Calculated properties

AsPO2F2 (P1, #1) was studied in SevenNet-0+D3(BJ) (machine-learned potential) (remark: doubtful: the cell and its end members may not have kept one structure), where its mixing enthalpy with respect to Cc AsOF and Cc POF equals -7.222 meV per atom.